GGA-PBEsol gives neutral Kr at an interstitial site in trigonal ordered Ge0.625Si0.375 (P3m1, #156) (32-site supercell, μ_Si at the Si-rich limit) an energy of formation of 4.76 eV.
r2SCAN meta-GGA gives a neutral Ta-on-In antisite defect in wolframite indium tantalate (P2/c, #13) (24-atom supercell, elemental reference states) (remark: doubtful: it includes the strain energy of another functional's geometry) an energy of formation of -0.13 eV.
GGA-PBE predicts that the (110) facet of galena (lead sulfide) (8.5-Å-thick slab) has an E_surf of 0.24 J/m².
rVV10 predicts that a 2D slab of trigonal WSeTe (P-3m1, #164) (layer number N = 1) has a mean distance to the closest neighbouring atom of 2.644 angstrom, a vertical height h between the lowest and highest atoms of 3.532 angstrom and an a of 3.469 angstrom.
GGA-PBEsol predicts that ZrSnSiGeO8 (Pmmm) (remark: doubtful: the cell and its end members may not have kept one structure) has a mixing enthalpy with respect to Pmmm Sn2SiGeO8 and Pmmm Zr2SiGeO8 of 0.778 meV per atom.
EAM (force field) predicts that a tetragonal AgCo(110) slab (P4/nmm, #129) (7.7-Å-thick slab) has an E_surf of 1.29 J/m².
GGA-PBE predicts that P substituting for O in a sheet of tungsten dioxide (WO2) (P doping level: 4.17%) (remark: doubtful) has a net spin magnetisation per cell of 0.355 Bohr magnetons and a largest on-site spin moment of 0.016 Bohr magnetons.
WC gives tetragonal TaAlPb2O6 (P4/mmm, #123) a computed widest gap in the density of states around E_F of 1.317 eV and a computed electronic gap between occupied and empty levels of 1.317 eV.